Formula  Symmetry  Theory  Result
Li4FeSbO6  C2  r2SCAN+U shifted to the HSE06 gap  refractive index at long wavelengths 1.88; electronic permittivity 3.53; refractive index at 589 nm 1.92; birefringence at long wavelengths 0.066; birefringence at 589 nm 0.075; Abbe number 30
AgBaSbSe3  #15  r2SCAN+rVV10 shifted to the HSE06 gap  refractive index at long wavelengths 2.82; electronic permittivity 7.95; refractive index at 589 nm 3.32; birefringence at long wavelengths 0.221; birefringence at 589 nm 0.415; onset of direct absorption at 1 per μm 1.81 eV
Ba2Cu6O13Sr2Y2  #42  r2SCAN shifted to the HSE06 gap  refractive index at long wavelengths 2.45; electronic permittivity 5.98; refractive index at 589 nm 2.85; birefringence at long wavelengths 0.659; birefringence at 589 nm 1.146; onset of direct absorption at 1 per μm 2.30 eV
AlScSr2Te5  #36  r2SCAN+rVV10 shifted to the HSE06 gap  refractive index at long wavelengths 2.72; electronic permittivity 7.38; refractive index at 589 nm 3.15; birefringence at long wavelengths 0.062; birefringence at 589 nm 0.272; onset of direct absorption at 1 per μm 2.01 eV
LiNO2·H2O  P21/c  r2SCAN+rVV10 shifted to the HSE06 gap  refractive index at long wavelengths 1.53; electronic permittivity 2.33; refractive index at 589 nm 1.54; birefringence at long wavelengths 0.267; birefringence at 589 nm 0.286; Abbe number 43
K3NaS2  #72  r2SCAN+rVV10 shifted to the HSE06 gap  refractive index at long wavelengths 1.82; electronic permittivity 3.29; refractive index at 589 nm 1.89; birefringence at long wavelengths 0.018; birefringence at 589 nm 0.020; Abbe number 15
LiCdCoF6  C2/c  r2SCAN+U shifted to the HSE06 gap  refractive index at long wavelengths 1.57; electronic permittivity 2.47; refractive index at 589 nm 1.59; birefringence at long wavelengths 0.031; birefringence at 589 nm 0.036; Abbe number 32
SrSbS2F  P-1  r2SCAN+rVV10 shifted to the HSE06 gap  refractive index at long wavelengths 2.50; electronic permittivity 6.26; refractive index at 589 nm 2.87; birefringence at long wavelengths 0.382; birefringence at 589 nm 0.720; onset of direct absorption at 1 per μm 2.32 eV
B2Ba2NiO6  #166  r2SCAN+U shifted to the HSE06 gap  refractive index at long wavelengths 1.83; electronic permittivity 3.33; refractive index at 589 nm 1.85; birefringence at long wavelengths 0.095; birefringence at 589 nm 0.101; Abbe number 55
Li3NpSe4  #13  r2SCAN shifted to the HSE06 gap  refractive index at long wavelengths 3.41; electronic permittivity 11.6; refractive index at 589 nm 2.63; birefringence at long wavelengths 0.974; birefringence at 589 nm 0.483; onset of direct absorption at 1 per μm 0.98 eV
Cs2K4Zn2O5  C2/m  r2SCAN shifted to the HSE06 gap  refractive index at long wavelengths 1.76; electronic permittivity 3.11; refractive index at 589 nm 1.81; birefringence at long wavelengths 0.054; birefringence at 589 nm 0.073; Abbe number 19
K3NaNp2O9  P-3m1  r2SCAN shifted to the HSE06 gap  refractive index at long wavelengths 2.05; electronic permittivity 4.19; refractive index at 589 nm 2.14; birefringence at long wavelengths 0.017; birefringence at 589 nm 0.023; Abbe number 14
BaAg2SnTeS3  P1  r2SCAN+rVV10 shifted to the HSE06 gap  refractive index at long wavelengths 2.60; electronic permittivity 6.78; refractive index at 589 nm 2.90; birefringence at long wavelengths 0.209; birefringence at 589 nm 0.368; onset of direct absorption at 1 per μm 2.17 eV
C7H11N3O3  P-1  r2SCAN+rVV10 shifted to the HSE06 gap  refractive index at long wavelengths 1.88; electronic permittivity 3.53; refractive index at 589 nm 2.08; birefringence at long wavelengths 0.693; birefringence at 589 nm 1.049; Abbe number 3.1
AlAsTe  #29  r2SCAN shifted to the HSE06 gap  refractive index at long wavelengths 3.72; electronic permittivity 13.8; refractive index at 589 nm 4.98; birefringence at long wavelengths 0.009; birefringence at 589 nm 0.118; onset of direct absorption at 1 per μm 1.92 eV
B2H2In2K2O18P4  #2  r2SCAN shifted to the HSE06 gap  refractive index at long wavelengths 1.59; electronic permittivity 2.54; refractive index at 589 nm 1.60; birefringence at long wavelengths 0.015; birefringence at 589 nm 0.015; Abbe number 79
ZnScNpO6  P-31c  r2SCAN shifted to the HSE06 gap  refractive index at long wavelengths 2.28; electronic permittivity 5.19; refractive index at 589 nm 2.40; birefringence at long wavelengths 0.117; birefringence at 589 nm 0.146; onset of direct absorption at 1 per μm 2.77 eV
Ag2GaSbS4  Pmn21  r2SCAN shifted to the HSE06 gap  refractive index at long wavelengths 2.72; electronic permittivity 7.41; refractive index at 589 nm 3.07; birefringence at long wavelengths 0.545; birefringence at 589 nm 0.904; onset of direct absorption at 1 per μm 2.47 eV
C11H6ClN4O3Re  P-1  r2SCAN+rVV10 shifted to the HSE06 gap  refractive index at long wavelengths 2.05; electronic permittivity 4.22; refractive index at 589 nm 2.32; birefringence at long wavelengths 0.430; birefringence at 589 nm 0.699; onset of direct absorption at 1 per μm 2.25 eV
K2Cu2MnCl6  C2/m  r2SCAN+U+rVV10 shifted to the HSE06 gap  refractive index at long wavelengths 1.78; electronic permittivity 3.16; refractive index at 589 nm 1.82; birefringence at long wavelengths 0.046; birefringence at 589 nm 0.047; Abbe number 26
C7H9N3O2  #2  r2SCAN+rVV10 shifted to the HSE06 gap  refractive index at long wavelengths 1.83; electronic permittivity 3.35; refractive index at 589 nm 1.92; birefringence at long wavelengths 0.714; birefringence at 589 nm 0.874; onset of direct absorption at 1 per μm 3.68 eV
CsAg2PSe4  I222  r2SCAN+rVV10 shifted to the HSE06 gap  refractive index at long wavelengths 2.41; electronic permittivity 5.79; refractive index at 589 nm 2.60; birefringence at long wavelengths 0.138; birefringence at 589 nm 0.149; onset of direct absorption at 1 per μm 2.66 eV
Cd2VCl6  R-3  r2SCAN+U+rVV10 shifted to the HSE06 gap  refractive index at long wavelengths 1.88; electronic permittivity 3.52; refractive index at 589 nm 1.92; birefringence at long wavelengths 0.004; birefringence at 589 nm 0.006; Abbe number 29
Na3CeBr6  C2  r2SCAN+U shifted to the HSE06 gap  refractive index at long wavelengths 1.62; electronic permittivity 2.63; refractive index at 589 nm 1.64; birefringence at long wavelengths 0.016; birefringence at 589 nm 0.017; Abbe number 50